- adsorbed SiH$_4$ + adsorbed I → adsorbed SiH$_3$ + adsorbed HI on Si-terminated Mo$_3$Si(110): harmonic transition-state theory on rev-vdW-DF2 (remark: this method missed its lab check on barriers) log10 of the forward rate constant in s⁻¹ at 200 °C, per site at unit coverages -3.1, log10 of the forward rate constant in s⁻¹ at 300 °C, per site at unit coverages 0.0, log10 of the forward rate constant in s⁻¹ at 400 °C, per site at unit coverages 2.1, common logarithm of the rate constant of the back reaction in s⁻¹ per site, at 300 °C and unit coverages 8.4